Simulation summary

Compound; System; Functional; Remark; Result
amorphous oxide of In and Ga in the atomic ratio 2:1; "O atom (bonded to 3 In and 1 Ga; 2.50 Å from the defect) at an O vacancy holding two H (charge 0; as two H on metals; the missing O was bonded to 4 In; nearest metals In at 2.2 Å, In at 2.2 Å, In at 2.3 Å, In at 2.4 Å and Ga at 3.7 Å)"; LAK on r2SCAN geometries; "such values missed their lab check; a learned potential made the glass"; ¹⁷O quadrupolar coupling constant C_Q -2.04 MHz
amorphous oxide of In and Ga in the atomic ratio 3:1; "O atom (bonded to 2 In and 1 Ga; 3.12 Å from the defect) at an O vacancy with one H 2.6 Å away (charge -1; as H on metal; the missing O was bonded to 3 In; the metals nearest to the vacant site are In at 1.6 Å, In at 2.2 Å, In at 2.5 Å, In at 2.8 Å and Ga at 3.0 Å)"; LAK on r2SCAN geometries; "such values missed their lab check; a learned potential made the glass; it may ionize in a larger cell; metals trap two of the electrons, and in HSE06 such forms are almost never as stable as charge +1"; ¹⁷O quadrupolar coupling constant C_Q 5.83 MHz
amorphous 2:1:1 indium-gallium-zinc oxide; "O atom (bonded to 1 In, 1 Ga and 1 Zn; 2.49 Å from the defect) at interstitial H (charge -1; as a hydroxyl; nearest metals Ga at 2.4 Å, In at 2.5 Å, Ga at 2.7 Å, Zn at 2.7 Å and In at 2.7 Å)"; DFT (r2SCAN); "such values missed their lab check; a learned potential made the glass; metals trap two of the electrons, and in HSE06 such forms are almost never as stable as charge +1; includes a lasting rearrangement of the glass"; "¹⁷O quadrupolar coupling constant C_Q 5.36 MHz; electric field gradient asymmetry parameter 0.56"
glassy In2O3; O atom (bonded to 4 In at 2.12 to 2.29 Å), defect-free quenched configuration #6; r2SCAN with semicore states; "such values missed their lab check; a learned potential made the glass; the sign means little, as η is near 1"; ¹⁷O quadrupolar coupling constant C_Q 1.81 MHz
amorphous 2:3:1 indium-gallium-zinc oxide; "O atom (bonded to 1 In and 2 Ga; to 2 In and 2 Ga without the defect; 2.77 Å from the defect) at interstitial H (charge -1; as a hydroxyl; nearest metals Ga at 2.3 Å, Ga at 2.3 Å, Ga at 2.7 Å, In at 2.8 Å and In at 2.9 Å)"; LAK on r2SCAN geometries; "such values missed their lab check; a learned potential made the glass; metals trap two of the electrons, and in HSE06 such forms are almost never as stable as charge +1"; ¹⁷O quadrupolar coupling constant C_Q 4.21 MHz
amorphous oxide of In and Ga in the atomic ratio 1:2; "O atom (bonded to 3 Ga; 3.99 Å from the defect) at an O vacancy (charge 0; the missing O was bonded to 3 In and 1 Ga; nearest metals In at 1.7 Å, Ga at 2.1 Å, In at 2.3 Å, In at 2.4 Å and Ga at 3.0 Å)"; DFT (r2SCAN); "such values missed their lab check; a learned potential made the glass"; "¹⁷O quadrupolar coupling constant C_Q 5.07 MHz; electric field gradient asymmetry parameter 0.13"
amorphous 2:1:3 indium-gallium-zinc oxide; "O atom (bonded to 4 In; 3.02 Å from the defect) at interstitial H (charge -1; as a hydroxyl; nearest metals Zn at 2.5 Å, Zn at 2.6 Å, Zn at 2.6 Å, Ga at 2.7 Å and In at 2.7 Å)"; DFT (r2SCAN); "such values missed their lab check; a learned potential made the glass; it may ionize in a larger cell; metals trap two of the electrons, and in HSE06 such forms are almost never as stable as charge +1; the sign means little, as η is near 1"; "¹⁷O quadrupolar coupling constant C_Q -1.82 MHz; electric field gradient asymmetry parameter 0.99"
amorphous oxide of Ga and Zn in the atomic ratio 1:1; "O atom (bonded to 1 Ga and 2 Zn; 3.39 Å from the defect) at interstitial H (charge +1; as a hydroxyl; nearest metals Ga at 2.4 Å, Zn at 2.6 Å, Ga at 3.2 Å, Zn at 3.4 Å and Zn at 3.6 Å)"; DFT (r2SCAN); "such values missed their lab check; a learned potential made the glass; includes a lasting rearrangement of the glass"; "¹⁷O quadrupolar coupling constant C_Q 3.96 MHz; electric field gradient asymmetry parameter 0.85"
amorphous In-Zn oxide (In:Zn = 2:1); "O atom (bonded to 4 In; 2.82 Å from the defect) at an O vacancy holding one H (charge -1; as H on metal; the missing O was bonded to 3 In; nearest metals In at 1.7 Å, In at 1.9 Å, In at 2.2 Å, In at 3.3 Å and In at 3.7 Å)"; HSE06 on r2SCAN geometries; "such values missed their lab check; a learned potential made the glass; it may ionize in a larger cell; metals trap two of the electrons, and in HSE06 such forms are almost never as stable as charge +1"; ¹⁷O quadrupolar coupling constant C_Q 2.86 MHz
amorphous oxide of In and Ga in the atomic ratio 1:1; "O atom (bonded to 1 In and 2 Ga; 2.40 Å from the defect) at an O vacancy (charge +2; the missing O was bonded to 1 In and 2 Ga; nearest metals Ga at 1.7 Å, Ga at 1.8 Å, In at 2.1 Å, Ga at 2.9 Å and Ga at 3.2 Å)"; HSE06 on r2SCAN geometries; "such values missed their lab check; a learned potential made the glass; includes a lasting rearrangement of the glass"; ¹⁷O quadrupolar coupling constant C_Q 5.30 MHz
amorphous 3:2:1 indium-gallium-zinc oxide; O atom (bonded to 4 In at 2.13 to 2.28 Å), defect-free quenched configuration #3; LAK on r2SCAN geometries; "such values missed their lab check; a learned potential made the glass"; ¹⁷O quadrupolar coupling constant C_Q 1.61 MHz
glassy InGaZnO4; "O atom (bonded to 1 In, 1 Ga and 2 Zn; 2.63 Å from the defect) at an O vacancy with one H 3.5 Å away (charge -1; as H on metal; the missing O was bonded to 3 In and 1 Zn; the metals nearest to the vacant site are Zn at 1.5 Å, Zn at 1.7 Å, Zn at 1.8 Å, Zn at 2.4 Å and Zn at 3.2 Å)"; LAK on r2SCAN geometries; "such values missed their lab check; a learned potential made the glass; metals trap two of the electrons, and in HSE06 such forms are almost never as stable as charge +1; includes a lasting rearrangement of the glass"; ¹⁷O quadrupolar coupling constant C_Q -3.64 MHz
amorphous oxide of In and Zn in the atomic ratio 1:5; "O atom (bonded to 1 In and 4 Zn; 3.58 Å from the defect) at an O vacancy (charge +2; the missing O was bonded to 2 In and 2 Zn; nearest metals In at 2.4 Å, In at 2.5 Å, Zn at 2.6 Å, Zn at 2.6 Å and Zn at 3.4 Å)"; DFT (r2SCAN); "such values missed their lab check; a learned potential made the glass"; "¹⁷O quadrupolar coupling constant C_Q 2.99 MHz; electric field gradient asymmetry parameter 0.72"
amorphous 3:1:1 indium-gallium-zinc oxide; "O atom (bonded to 3 In and 1 Ga; 3.95 Å from the defect) at an O vacancy with one H 2.9 Å away (charge -1; as H on metal; the missing O was bonded to 2 In, 1 Ga and 1 Zn; the metals nearest to the vacant site are Ga at 1.4 Å, In at 2.0 Å, In at 2.2 Å, Zn at 2.4 Å and Ga at 3.2 Å)"; HSE06 on r2SCAN geometries; "such values missed their lab check; a learned potential made the glass; the structure isn't a minimum in HSE06; it may ionize in a larger cell; metals trap two of the electrons, and in HSE06 such forms are almost never as stable as charge +1"; ¹⁷O quadrupolar coupling constant C_Q -1.76 MHz
amorphous 1:3:2 indium-gallium-zinc oxide; "O atom (bonded to 2 In and 1 Ga; 2.81 Å from the defect) at an O vacancy (charge +2; the missing O was bonded to 1 In, 1 Ga and 2 Zn; nearest metals Ga at 2.0 Å, Zn at 2.1 Å, Zn at 2.5 Å, In at 2.7 Å and Ga at 3.5 Å)"; HSE06 on r2SCAN geometries; "such values missed their lab check; a learned potential made the glass; includes a lasting rearrangement of the glass"; ¹⁷O quadrupolar coupling constant C_Q 4.34 MHz
amorphous 1:4:1 indium-gallium-zinc oxide; "O atom (bonded to 1 In, 1 Ga and 1 Zn; 3.18 Å from the defect) at an O vacancy (charge 0; the missing O was bonded to 1 In, 1 Ga and 1 Zn; nearest metals Ga at 1.5 Å, In at 1.6 Å, Zn at 2.2 Å, Ga at 3.3 Å and Ga at 3.6 Å)"; LAK on r2SCAN geometries; "such values missed their lab check; a learned potential made the glass"; ¹⁷O quadrupolar coupling constant C_Q 5.52 MHz
amorphous In-Ga-Zn oxide (In:Ga:Zn = 5:1:6); O atom (bonded to 2 In and 2 Zn at 1.94 to 2.25 Å), defect-free, quenched sample 7; r2SCAN with semicore states; "such values missed their lab check; a learned potential made the glass"; ¹⁷O quadrupolar coupling constant C_Q -3.29 MHz
amorphous Ga2O3; "O atom (bonded to 3 Ga; 2.48 Å from the defect) at an O vacancy holding one H (charge -1; as H on metal; the missing O was bonded to 3 Ga; nearest metals Ga at 1.9 Å, Ga at 2.0 Å, Ga at 2.2 Å, Ga at 3.0 Å and Ga at 3.2 Å)"; DFT (r2SCAN); "such values missed their lab check; a learned potential made the glass; metals trap two of the electrons"; "¹⁷O quadrupolar coupling constant C_Q 4.96 MHz; electric field gradient asymmetry parameter 0.83"
amorphous In-Ga-Zn oxide (In:Ga:Zn = 2:1:2); O atom (bonded to 1 Ga and 3 Zn at 1.87 to 2.18 Å), defect-free, quenched sample 7; LAK on r2SCAN geometries; "such values missed their lab check; a learned potential made the glass"; ¹⁷O quadrupolar coupling constant C_Q 3.23 MHz
amorphous 1:3:6 indium-gallium-zinc oxide; "O atom (bonded to 1 In, 1 Ga and 1 Zn; 3.35 Å from the defect) at an O vacancy holding two H (charge +2; as one H on metal and a hydroxyl; the missing O was bonded to 3 In and 1 Zn; nearest metals In at 2.2 Å, In at 2.4 Å, Zn at 2.5 Å, In at 3.1 Å and In at 3.2 Å)"; HSE06 on r2SCAN geometries; "such values missed their lab check; a learned potential made the glass"; ¹⁷O quadrupolar coupling constant C_Q 4.59 MHz
amorphous oxide of In and Ga in the atomic ratio 1:5; "O atom (bonded to 3 Ga; to 1 In and 3 Ga without the defect; 2.81 Å from the defect) at an O vacancy (charge +2; the missing O was bonded to 3 Ga; nearest metals Ga at 2.1 Å, Ga at 2.5 Å, Ga at 2.8 Å, Ga at 3.1 Å and Ga at 3.2 Å)"; DFT (r2SCAN); "such values missed their lab check; a learned potential made the glass"; "¹⁷O quadrupolar coupling constant C_Q 2.56 MHz; electric field gradient asymmetry parameter 0.34"
amorphous 4:1:1 indium-gallium-zinc oxide; "O atom (bonded to 4 In; 3.04 Å from the defect) at an O vacancy (charge 0; the missing O was bonded to 4 In; nearest metals In at 1.8 Å, In at 2.1 Å, In at 2.2 Å, In at 2.8 Å and In at 3.5 Å)"; LAK on r2SCAN geometries; "such values missed their lab check; a learned potential made the glass; includes a lasting rearrangement of the glass"; ¹⁷O quadrupolar coupling constant C_Q 1.79 MHz
amorphous oxide of In and Zn in the atomic ratio 5:1; "O atom (bonded to 2 In and 1 Zn; 2.81 Å from the defect) at an O vacancy (charge 0; the missing O was bonded to 3 In; nearest metals In at 1.8 Å, In at 1.9 Å, In at 2.2 Å, Zn at 3.4 Å and Zn at 3.5 Å)"; DFT (r2SCAN); "such values missed their lab check; a learned potential made the glass; it may ionize in a larger cell; includes a lasting rearrangement of the glass"; "¹⁷O quadrupolar coupling constant C_Q 4.25 MHz; electric field gradient asymmetry parameter 0.39"
amorphous oxide of Ga and Zn in the atomic ratio 1:2; O atom (bonded to 2 Ga and 2 Zn at 1.91 to 2.24 Å), defect-free quenched configuration #7; r2SCAN with semicore states; "such values missed their lab check; a learned potential made the glass; the sign means little, as η is near 1"; ¹⁷O quadrupolar coupling constant C_Q -3.73 MHz
amorphous oxide of Ga and Zn in the atomic ratio 2:1; O atom (bonded to 3 Ga at 1.81 to 1.97 Å), defect-free quenched configuration #8; LAK on r2SCAN geometries; "such values missed their lab check; a learned potential made the glass"; ¹⁷O quadrupolar coupling constant C_Q 4.25 MHz
amorphous Ga-Zn oxide (Ga:Zn = 5:1); "O atom (bonded to 2 Ga and 1 Zn; 2.58 Å from the defect) at an O vacancy holding two H (charge +2; as one H on metal and a hydroxyl; the missing O was bonded to 3 Ga; nearest metals Ga at 1.8 Å, Ga at 2.0 Å, Ga at 2.2 Å, Ga at 3.1 Å and Zn at 3.6 Å)"; HSE06 on r2SCAN geometries; "such values missed their lab check; a learned potential made the glass"; ¹⁷O quadrupolar coupling constant C_Q 5.52 MHz
amorphous In-Zn oxide (In:Zn = 1:2); O atom (bonded to 2 In and 2 Zn at 1.95 to 2.16 Å), defect-free, quenched sample 5; r2SCAN with semicore states; "such values missed their lab check; a learned potential made the glass"; ¹⁷O quadrupolar coupling constant C_Q 2.31 MHz
amorphous Ga-Zn oxide (Ga:Zn = 1:5); "O atom (bonded to 1 Ga and 3 Zn; 2.80 Å from the defect) at an O vacancy holding two H (charge 0; as two H on metals; the missing O was bonded to 1 Ga and 3 Zn; nearest metals Ga at 1.6 Å, Zn at 2.1 Å, Zn at 2.2 Å, Zn at 3.0 Å and Zn at 3.5 Å)"; LAK on r2SCAN geometries; "such values missed their lab check; a learned potential made the glass; includes a lasting rearrangement of the glass"; ¹⁷O quadrupolar coupling constant C_Q 1.83 MHz
amorphous 5:1:3 indium-gallium-zinc oxide; "O atom (bonded to 2 In and 2 Zn; 3.27 Å from the defect) at an O vacancy (charge +2; the missing O was bonded to 1 In and 3 Zn; nearest metals Zn at 2.2 Å, In at 2.2 Å, Zn at 2.3 Å, Zn at 2.3 Å and In at 2.8 Å)"; HSE06 on r2SCAN geometries; "such values missed their lab check; a learned potential made the glass"; ¹⁷O quadrupolar coupling constant C_Q -2.47 MHz
amorphous 1:1:2 indium-gallium-zinc oxide; "O atom (bonded to 4 Zn; 3.06 Å from the defect) at an O vacancy holding one H (charge +1; as H on metal; the missing O was bonded to 2 Ga and 1 Zn; nearest metals Ga at 1.7 Å, Zn at 2.1 Å, Ga at 2.4 Å, Zn at 3.5 Å and Zn at 3.6 Å)"; DFT (r2SCAN); "such values missed their lab check; a learned potential made the glass"; "¹⁷O quadrupolar coupling constant C_Q 2.10 MHz; electric field gradient asymmetry parameter 0.35"